Computed values

(100) tetragonal Nb2B surface in I4/mcm, #140; r²SCAN; surface energy: 2.99 J/m²
(121) tetragonal CuAuInGaSe4 surface in I-4, #82; r2SCAN+rVV10; surface energy: 0.50 J/m²